{"compound": "trigonal ordered Mg₀.₈Cd₀.₂Te", "space_group": "P3m1", "method": "G0W0 with spin-orbit coupling", "calculated band gap [eV]": 2.7}
{"compound": "NaGaP", "space_group": "C2/m", "method": "HSE", "calculated band gap [eV]": 1.1}
{"compound": "antiperovskite Co₃MgC", "space_group": "Pm3̄m", "method": "r²SCAN", "calculated band gap [eV]": 0.0}
{"compound": "trigonal ZrHf₅Sr₂₄O₃₆", "space_group": "P3̄", "method": "HSE", "calculated band gap [eV]": 5.3}
{"compound": "rhombohedral GdH₂Cl", "space_group": "R3̄m", "method": "r2SCAN+rVV10", "calculated band gap [eV]": 1.8}
{"compound": "rhombohedral SnLa₂SrO₆", "space_group": "R3̄", "method": "HSE", "calculated band gap [eV]": 5.4}
{"compound": "orthorhombic bismuth indate (BiInO₃)", "space_group": "Pna2₁", "method": "r2SCANh", "calculated band gap [eV]": 4.2}
{"compound": "InAl2As3", "space_group": "Cc", "method": "HSE", "calculated band gap [eV]": 2.1}